Within DFT (r2SCAN), Ba-doped monoclinic HfO2 (P21/c) with Ba on 3.12% of cation sites and charge-compensating vacancies on 1.56% of O sites (in-plane cell vectors of the polar phase's (111) plane scaled by +2% biaxial strain, own orientation of lowest energy, one special quasi-random Hf31BaO63 cell) (remark: not checked against measurements) is found to have a shortest edge length of the pseudo-cubic unit cell of 4.961 Å, an intermediate pseudocubic lattice parameter of 5.142 Å and a largest of the three pseudocubic cell lengths of 5.320 Å. the self-trapped-hole peroxide state (q = +2) in a-In-Ga-Zn-O with In:Ga:Zn = 1:3:6 (on atoms within a few Å of an O site at the top of the valence band, originally bonded to Ga at 1.87 Å, Zn at 1.94 Å, Zn at 1.95 Å, Zn at 2.24 Å, Fermi level at the conduction band minimum, against the perfect film) was studied in DD-PBE0 (remark: a learned potential made the glass; not checked against measurements, and a related check on crystals missed; one site in one model), where its E_form, charge state +2 equals 4.69 eV. Within r2SCAN+rVV10//rev-vdW-DF2, the reaction Ir(CH3CH(CH2)CH3)F5* → Ir(CH3C(CH2)CH3)F5* + H* on Al/Ir-terminated IrAl(110) (remark: this method puts whole depositions too far uphill; a bond is so stretched that an adsorbate may be little more than its pieces) is found to have a ΔrE for separately adsorbed species of -0.21 eV. model 2 of the a-SiO2/a-InGaZnO4 interface with a nearby O vacancy and added N (1.7 angstroms inside the SiO2 (amorphous) from interface 1) was studied in HISS (remark: one site in one model; shallow levels aren't counted), where its thermodynamically stable charge state with EF at the valence band maximum of amorphous InGaZnO4 equals 2 e and its equilibrium charge state at EF = EC in a-InGaZnO4 equals -1 e. Within r2SCAN+rVV10, the reaction GeH2* → GeH* + H* (decomposition of an adsorbed fragment; the group's H moves to a surface Ge atom that is two bonds from its site) bridging the two atoms of one dimer (Ge and Ge) on otherwise clean Si(001)-2×1, with its top layer of Ge (2.36 nm² cell) is found to have a d(H–Ge) at the TS (bond formed) of 1.77 Å, a d(Ge–H) at the TS (bond cleaved) of 1.99 Å and a lower bound on the imaginary vibrational wavenumber of the transition state of 809 cm^-1. Within CCSD(T)//ωB97X-D3(BJ), the gas-phase dissociative electron attachment e⁻ + SeCl(SMe) → Se(SMe) + Cl⁻ (remark: not checked against measurements) is found to have a thermodynamic threshold energy at 0 K of -1.19 eV. Within DFT (r2SCAN), O vacancy near the amorphous Al2O3/amorphous InGaZn4O7 interface (layer: amorphous Al2O3, distance from interface 2: 3.0 Å, bonded atoms: 3 Al) (remark: one site in one model; includes a wider rearrangement of the stack; not converged with the cell's size; a lower structure may be missing; the same calculation in HSE06 missed its lab check) is found to have an effective correlation energy U_eff at charge state +1 of -1.11 eV. gaseous HfF(OH)3 (name: fluorotrihydroxohafnium) was studied in ωB97M-V without VV10//ωB97X-D3(BJ) (remark: not checked against measurements), where its isotropic static electronic polarizability equals 7.37 Å^3. Within CCSD(T)//PBE0-D3(BJ), the gas-phase reaction ZrMe4 + H2O → ZrMe3(OH) + CH4 (remark: not checked against measurements; the reactants first form a complex; the barrier from the reactants' complex may be much higher) is found to have a ΔH‡ (298 K), one step, relative to separated reactants of -12.6 kJ mol⁻¹. Within r2SCAN+rVV10//PBE0-D3(BJ), the gas-phase reaction AlH2(hfac) → AlH2 + hfac (hfac: hexafluoroacetylacetonate) (remark: not checked against measurements) is found to have a ΔH_298K of reaction of 567.8 kJ mol⁻¹. Within PBEsol ΔSCF on r2SCAN+rVV10 geometries, a Mo atom (bonded to O and 4 Cl) of gaseous tetrachlorooxomolybdenum (MoOCl4) (isolated molecule) (remark: its lab check passed, but lacked some of these elements; functionals disagree widely; less sure for a transition metal in a compound) is found to have a core-level Mo 3d5/2 binding-energy shift (relative to Mo bonded to 6 C in gaseous hexacarbonylmolybdenum) of 4.74 eV. Within RPBE//rev-vdW-DF2, adsorbed CHCC on Al/Co-terminated CoAl(110) (remark: the same calculation in rev-vdW-DF2 missed its lab check) is found to have a formation energy (reference species: CH4(g), H2(g)) of 5.42 eV. An ordered monolayer of the amine C12H27N (R-NH2 → RNH2*, R = dodecyl) on clean monoclinic HfO2(001) (coverage 3.79 molecules nm⁻², 1 per surface cell) was studied in rev-vdW-DF2 (remark: this kind of calculation missed its lab check; such tilts were far too large), where its cant angle of the chains from the surface normal equals 49 degrees. Within LAK on r2SCAN geometries, an In atom (bonded to 5 O; 3.97 Å from the defect) at an O vacancy (charge 0; the missing O was bonded to 1 In, 1 Ga and 2 Zn; nearest metals Ga at 1.7 Å, In at 1.8 Å, Zn at 2.5 Å, Zn at 2.6 Å and Ga at 3.4 Å) in amorphous InGaZnO4 (cooled at 270 K/ps) (remark: such values missed their lab check, which had only other elements; a learned potential made the glass) is found to have a QCC C_Q for In-115 of 189 MHz. substitutional H at the O site in an amorphous SiO2 stack between TaN(001) electrodes with 4.0 extra O/nm² (2.6 Å from the terminating plane of the electrode at interface 1, local bonding 1 Si + 1 Ta, density per area 8.0×10¹³ cm⁻²) was studied in DFT (r2SCAN) (remark: one site in one model), where its Bader electrons gained by the electrode from the defect equals 0.56, its shortest bond length of the H atom, to Si equals 1.49 Å and its net atomic charge of H from Bader analysis equals -0.72 e. An In atom (with a share of the trapped electrons; neighbours O at 2.16, 2.19, 2.30, 2.56 and 2.57 Å; nearest metal Zn at 2.77 Å; 2.01 Å from the defect) at an O vacancy (charge 0; the missing O was bonded to 2 In and 2 Zn; nearest metals Zn at 1.7 Å, In at 2.0 Å, In at 2.1 Å, Zn at 2.4 Å and In at 3.2 Å) in a-InGaZnO (In:Ga:Zn = 1:1:2) was studied in r2SCAN ΔSCF (remark: not checked against measurements; a learned potential made the glass), where its In 3d core-level binding energy shift relative to the In average in the defect-free film equals -0.14 eV. Within r2SCAN+rVV10//rev-vdW-DF2, an atomic O adlayer on the Ni/Si-terminated NiSi(010) surface (b < a < c) (A = 1.16 nm²) (remark: not checked against measurements; the surface itself rearranges; at best metastable in rev-vdW-DF2; may include the slab's own magnetism; may be far too high, as forms that rebuild the surface were set aside) is found to have an average formation energy per adsorbate at a coverage of 17.3 nm⁻², relative to gas-phase O2 of -3.38 eV. The reaction O-H* + Hf(NMe2)4 → O-Hf(NMe2)3* + HNMe2 (Hf(NMe2)4 = tetrakis(dimethylamido)hafnium) at a full inhibitor layer of CF3COOH (bound by CF3COOH + OH* → C2O2F3* + H2O; 3.4 per nm²) on amorphous SiO2 surface with an OH density of 4.1 nm⁻² (in-plane cell area 1.45 nm², pressure of the gas 10 Pa) was studied in transition-state theory on HSE06-D3(BJ)//r2SCAN+rVV10 (remark: not checked against measurements; from a constrained structure, not a true saddle; one patch of a glass that a learned potential made; the slab has a lower form; with estimated vibrations), where its log10 of the net turnover frequency in s⁻¹ at 150 °C, neglecting competing reactions equals -13.1, its log10 of the net turnover frequency in s⁻¹ at 250 °C, neglecting competing reactions equals -11.7 and its log10 of the net turnover frequency in s⁻¹ at 350 °C, neglecting competing reactions equals -10.6. Within DD-PBE0 on HSE06 geometries, Cu on Ga's site in beta-Ga2O3 in C2/m (charge +1, spin 3/2, on the Ga site with 6 O at a mean 2.00 Å, about Cs symmetry, nucleus: Cu with 6 O at 1.94 to 2.03 Å, part of the defect and with the most spin) is found to have a N↑ − N↓ in the atom's Voronoi cell of 1.094 electrons. Within LAK on r2SCAN geometries, InGaZnO4:Nb (R3m, 11.1% substitution on the Ga site, [Nb] = 1.4×10²¹ cm⁻³) (Ga and Zn ordered into separate layers, periodic C1h impurity centers in the neutral charge state, lattice vectors from r2SCAN before doping, SOC off) (remark: the same calculation in HSE06 missed its lab check; another form is close in energy, and other methods may prefer it) is found to have a height of the Fermi level above the valence band top of 3.342 eV, an absorption-edge blueshift of 1.368 eV, an electron optical effective mass of 0.497 m₀ and a plasma energy Ep without background dielectric screening of 1.95 eV. Within r2SCAN-D4//ωB97X-D3(BJ), the gas-phase dissociation Pt(PF3)3 → Pt(PF3)2 + PF3 (remark: not checked against measurements) is found to have a bond dissociation energy D_0 of 1.50 eV. Within DD-RSH-CAM, Al-site Be in alpha-AlF3 is found to have a Be–F nearest-neighbour bond length for charge +3 of 1.41 Å, an off-centre displacement of the Be atom at charge +3 of 2.19 Å, a Be–F nearest-neighbour bond length for charge +1 of 1.48 Å, an off-centre displacement of the Be atom at charge +1 of 0.66 Å, a Be–F nearest-neighbour bond length for charge 0 of 1.50 Å and an off-centre displacement of the Be atom at charge 0 of 0.37 Å. the aqueous cleavage of the Si-N bond of Si(NHSiH3)(OH)2-NHSiH3 (a cluster model of silicon nitride) by H3PO4 (3 further explicit waters, etchant at 1 mol/L, associative path) was studied in LC-ωPBE-D3(BJ)/SMD//B3LYP-D4 (remark: this method missed its lab check; ωB97M-V's Si-N barriers are far below those from measured etch rates), where its activation free energy at 25 °C (largest rise from the reactants or any earlier minimum) equals 42.9 kJ mol⁻¹ and its lg(k/s⁻¹) per bond from Eyring theory at 25 °C and c(etchant) = 1 mol/L equals 5.3. Within B2GP-PLYP-D3(BJ)//ωB97X-D3(BJ), the gas-phase dissociative electron attachment e⁻ + 4-MeOC6H4NH2 → C6H6N⁻ (SMILES Nc1cc[c]cc1) + OCH3 (parent molecule: 4-methoxyaniline) (remark: not checked against measurements) is found to have a thermodynamic threshold energy at 0 K of 3.32 eV. Within hybrid DFT (HSE06), the F–C complex (F_i–C_i) in diamond cubic Si in #227 (lowest-energy configuration for each charge state) is found to have a lowest eigenvalue of the elastic dipole tensor in charge state 0 (positive for lattice expansion) of 0.7 eV, a median of the three elastic dipole tensor eigenvalues for the defect with charge 0 (positive when the crystal tends to expand) of 9.3 eV and an elastic dipole tensor, max. principal value (q = 0, > 0 for expansion) of 18.6 eV. the gas-phase reaction SeHBr → SeH + Br was studied in ωB97M(2)//PBE0-D3(BJ), where its DH_298 (bond dissociation enthalpy) equals 206.5 kJ mol⁻¹. the reaction Si2H6* + I* → SiH3SiH2* + HI* on Si-terminated ZrSi2(021) (axes c < a < b) was studied in r2SCAN+rVV10//rev-vdW-DF2 (remark: the same calculation in rev-vdW-DF2 missed its lab check; a pose with a barely broken bond is lower; the path may rise further; only an estimate, as no saddle converged), where its barrier height from the separately adsorbed reactants equals 1.16 eV. Within DFT (PBEsol), C-site Ni in 3C-SiC in #216 (neutral charge state) (remark: from a small supercell, whose images affect the defect strongly; the force constants are rough) is found to have a minimum principal value of the onsite force-constant tensor Φii of the nickel atom of 11.9 eV/Å², a middle eigenvalue of the on-site force-constant matrix of Ni of 16.9 eV/Å² and an on-site force constant of Ni along the stiffest direction of 28.1 eV/Å². an interstitial In atom in fluorinated silicate glass (SiOF) containing 7% F (total charge +2, EF halfway between the band edges, sample mean over cells with the metal at each cell's lowest-energy site) was studied in HSE06 on r2SCAN geometries (remark: not checked against measurements; the glass is a bond-switching model), where its dissolution energy with respect to a free In atom equals 1.17 eV. Within rev-vdW-DF2, c-CH(O)CH2CH2CHCHCH2CH2CH/Cu(111) is found to have a q_ads (Bader) of -0.76 e, an adsorption-induced work function change at a coverage of one adsorbate per 0.9 nm² of -0.49 eV and a harmonic ν_max of the adsorbate of 3055 cm^-1. An O atom (bonded to 3 In and 1 Ga; to 2 In and 1 Ga without the defect; 2.88 Å from the defect) at interstitial H (charge -1; as a hydroxyl; nearest metals In at 2.7 Å, In at 2.7 Å, In at 2.9 Å, In at 3.0 Å and Ga at 3.0 Å) in a-InGaZnO (In:Ga:Zn = 3:1:1) was studied in HSE06 on r2SCAN geometries (remark: such values missed their lab check; a learned potential made the glass; metals trap two of the electrons, and in HSE06 such forms are almost never as stable as charge +1), where its ¹⁷O quadrupole coupling constant (C_Q) equals 2.64 MHz. Within one-shot HSE06 on r2SCAN+rVV10 orbitals and geometries, a freestanding (110)-oriented ZrO2 thin film 16 cation layers thick, cut from the ferroelectric orthorhombic Pca2_1 phase (polar axis ∥ c, adsorbate-free) (remark: not checked against measurements) is found to have a surface energy σ (mean of both faces) of 1.53 J m⁻², an energy difference E − Em (m: bulk monoclinic P21/c phase) of 284.7 meV per cation and a bulk energy of the parent phase with respect to monoclinic P21/c bulk of 62.4 meV per cation.